Simulation summary

compound & space group & case & functional & remark & result \\
\hline
TiAlN$_2$ & I4$_1$/amd, #141 & H in an interstitial position (H$_{\mathrm{i}}$), most stable site, H next to 2 Ti and 4 N and 2 Al & r²SCAN & - & minimum H-Ti distance 1.65 Å; minimum H-N distance 1.90 Å; minimum H-Al distance 1.96 Å; distance between the H atom and the closest Ti site of the perfect lattice 1.70 Å \\
amorphous In-Ga-Zn oxide (In:Ga:Zn = 1:3:2) & - & Zn atom (neighbours O at 1.87, 1.91 and 2.07 Å; nearest metal In at 2.93 Å; 2.19 Å from the defect) at an O vacancy (charge +1; the missing O was bonded to 2 In, 1 Ga and 1 Zn; nearest metals In at 2.1 Å, Zn at 2.2 Å, In at 2.4 Å, Ga at 3.0 Å and Zn at 3.1 Å) & LAK on r2SCAN geometries & a learned potential made the glass; this form is never the stable one in HSE06 & N$_s$↑ − N$_s$↓ in the atom's PAW sphere 0.040 electrons; atomic p spin population (PAW sphere) 0.040 electrons; d-projected spin population within the atomic PAW sphere 0.008 electrons \\
hydroxylated α-cristobalite SiO$_2$(101) (single silanols, 4.9 OH/nm²) & - & cell's unreacted O-H bonds (5, held in place) around the step O-H* + Ru(EtCp)(dmpd) → O-Ru(EtCp)* + Hdmpd (dmpd = 2,4-dimethylpentadienyl), 1.6 nm² per periodic cell & PBEsol Born charges & not checked against measurements; rough, from few k-points & total stretching-mode intensity I$_{IR}$ before the reaction step (surface-normal field) 34 km/mol \\
zincblende AlN with 16.7% Ga cation substitution & - & unstressed, disorder represented by a single Al$_{40}$Ga$_8$N$_{48}$ quasirandom cell & r2SCAN+rVV10 & - & volume per cation 21.09 Å³ \\
interstitial H near the interface of Hf$_{0.5}$Zr$_{0.5}$O$_2$/SiO$_2$ on Si(001) & - & 1.6 Å into the amorphous SiO2 from interface 1, the upper (001) face of Si against SiO2, bonded to 1 Si at charge +1, bonded to 1 Si at charge -1, Fermi level at the VBM of Si, against H2 molecules & HSE06 & one site in one model; probably a metastable form; not checked against measurements & defect formation energy in charge state 0 2.42 eV \\
elementary step SiI$_4$* + * → SiI$_3$* + I* on NbSi$_2$(10$\bar{1}$2) with Si termination & - & - & harmonic transition-state theory on RPBE//rev-vdW-DF2 & it probably has a faster way to split & 300 °C reverse rate constant per site at unit coverages, log10(k/s⁻¹) -1.2; log10 of the probability of reaction per surface impingement from the gas at 300 °C -9.1 \\
Cl⁻ production by DEA to gas-phase OsOCl with OsO as the neutral fragment & - & - & ωB97M-V//ωB97X-D3(BJ) & not checked against measurements; a ground state's spin is unsure; spin-contaminated; lacks the spin-orbit correction & thermochemical threshold at 0 K 0.87 eV \\
clean Ge(001)-2×1 & - & reaction AsH3(g) → AsH2* + H* (dissociative adsorption) at the two atoms of one dimer (bare Ge and bare Ge), 2.56 nm² cell & RPBE//r2SCAN+rVV10 & not checked against measurements & adsorption energy before reaction, E(adsorbed) − E(separated) -0.20 eV; energy of the product relative to the separated reactants -1.01 eV \\
Cu2O(100) with 5.6 bridging OH per nm² (a model of copper's native oxide), carrying the product of O-H* + RuO4 → O-RuO3(OH)* & - & reaction RuO3(OH)* + H2 → RuHO2(OH)2*, in-plane cell area 1.43 nm² & r2SCAN+rVV10 & not checked against measurements; its electronic state is in doubt; the precursor's own reaction is doubtful & ΔE$_{rxn}$ (separated reactants → adsorbed products) -0.21 eV \\
breaking of the Si-O bond by H2O attack on Si(OSiH$_3$)$_2$(CH$_3$)-OSiH$_3$ (a molecular model of low-k organosilicate) in aqueous media & - & neat H₂O, associative path, 3 added explicit H₂O & ωB97M-V/SMD//B3LYP-D4 & this method missed its lab check & gas-phase electronic term ΔE‡_gas of the Gibbs energy of activation at 25 °C 94.8 kJ/mol; implicit solvation contribution to the free energy barrier at 25 °C -39.9 kJ/mol; zero-point vibrational energy (ZPVE) contribution to the Gibbs energy of activation at 25 °C 3.4 kJ/mol; thermal enthalpy contribution to the Gibbs free energy of activation at 25 °C -7.2 kJ/mol; −TΔS‡ at 25 °C 62.3 kJ/mol \\
dissociation of adsorbed SiClCH3 into adsorbed SiCH3 and Cl on Mo(110) & - & - & harmonic transition-state theory on rev-vdW-DF2 & this method missed its lab check on barriers; the saddle is mainly another motion than the bond's breaking & log10 k$_{fwd}$ (s⁻¹) at 200 °C 12.6; log10 k$_{fwd}$ (s⁻¹) at 300 °C 12.6; log10 k$_{fwd}$ (s⁻¹) at 400 °C 12.6; 300 °C reverse rate constant per site at unit coverages, log10(k/s⁻¹) -2.1 \\
amorphous HfO2 with 6.7 OH per nm² & - & reaction O-H* + Hf(OtBu)4 → O-Hf(OtBu)3* + tBuOH (Hf(OtBu)4 = tetrakis(tert-butoxo)hafnium) at a full inhibitor layer of butanethiol (bound by BuSH + OH* → C4H9S* + H2O; 3.3 per nm²), less one molecule per cell,, 1.19 nm² cell & ωB97M-V//r2SCAN+rVV10 & not checked against measurements; an unconfirmed saddle; one patch of a glass that a learned potential made & apparent activation energy relative to the separated reactants -0.99 eV; inhibitor-induced shift in transition-state energy (inhibited minus uninhibited surface, each at its best site) 1.13 eV \\